At the DFT-r2SCAN level, strontium copper zinc germanide (Sr<sub>2</sub>Cu<sub>3</sub>ZnGe<sub>4</sub>) (P-4m2) shows a λ<sub>dip</sub> (reflectance) of 480 nm and a dip reflectance of 32 %.
According to DFT-r2SCAN, the Pt-Cu compound Pt<sub>2</sub>Cu (Pnma) has a calculated E<sub>g</sub> (with SOC) of 0.00 eV.
At the r2SCAN+U level, lanthanum chromium fluoride (LaCrF<sub>7</sub>) (P2<sub>1</sub>/c) shows a 11 component of the elastic stiffness tensor in Voigt notation of 87.3 GPa, a 12 component of the elastic stiffness tensor in Voigt notation of 25.7 GPa, a 13 component of the elastic stiffness tensor in Voigt notation of 37.9 GPa, a 22 component of the elastic stiffness tensor in Voigt notation of 45.1 GPa, a 23 component of the elastic stiffness tensor in Voigt notation of 27.9 GPa and a 33 component of the elastic stiffness tensor in Voigt notation of 70.2 GPa.
At the r2SCAN+rVV10 level, Cs<sub>2</sub>TeI<sub>2</sub>Cl<sub>4</sub> (I4/mmm) shows an average electron effective mass of 0.39 m_e.
At the DFT-r2SCAN level, HfRh5Si (P4/mmm) shows a Bader partial charge averaged over Hf sites of 1.78 e, a Bader partial charge averaged over Rh sites of -0.55 e and a Bader partial charge averaged over Si sites of 0.96 e.
According to r2SCAN+U, yttrium chromium oxide (YCrO<sub>3</sub>) (C2/c) has an E<sub>form</sub> of -3.2 eV per atom.
At the DFT-r2SCAN level, copper chromium titanium selenide (Cu<sub>3</sub>Cr<sub>4</sub>Ti<sub>2</sub>Se<sub>12</sub>) (C2/c) shows a saturation magnetisation μ_0M_s of 0.31 T and a spin polarization at the Fermi level of 47 %.
At the r2SCAN+rVV10 shifted to the HSE06 gap level, C<sub>13</sub>H<sub>14</sub>Cl<sub>2</sub>SiZr (P-1) shows a long-wavelength refractive index of 1.83, an ε<sub>∞</sub> of 3.36, a refractive index n (λ = 589 nm) of 1.88, a zero-frequency electronic birefringence Δn(0) of 0.031, a double refraction for 589 nm light of 0.028 and an Abbe number of 25.
According to DFT-r2SCAN, the Pd-Ga-Sn compound PdGaSn<sub>3</sub> (C2/m) has a real part of the relative permittivity at 633 nm of -18 and an optical dielectric constant (imaginary part, 633 nm) of 34.
At the r2SCAN+U level, ZnNiP<sub>2</sub>O<sub>7</sub> (P-1) shows a largest sphere-integrated spin magnetic moment of 1.71 μ_B.
At the DFT-r2SCAN level, the Th-Al compound ThAl<sub>2</sub> (P6/mmm) (remark: metallic, and in good metals electrons carry most of the heat) shows a ratio of bulk to shear moduli (K/G) of 1.42, a v<sub>l</sub> of 5.11 km/s, a shear sound velocity of 3.08 km/s, a Debye-averaged speed of sound of 3.41 km/s, a Debye temperature T<sub>D</sub> of 355 K and a minimum lattice thermal conductivity κ<sub>min</sub> of 0.77 W/m-K.
At the DFT-r2SCAN level, ScRhIrSi₂ (I4̄m2) shows a 11 component of the elastic stiffness tensor in Voigt notation of 309 GPa, a 12 component of the elastic stiffness tensor in Voigt notation of 148 GPa, a 13 component of the elastic stiffness tensor in Voigt notation of 113 GPa, a 33 component of the elastic stiffness tensor in Voigt notation of 329 GPa, a 44 component of the elastic stiffness tensor in Voigt notation of 78.0 GPa and a 66 component of the elastic stiffness tensor in Voigt notation of 143 GPa.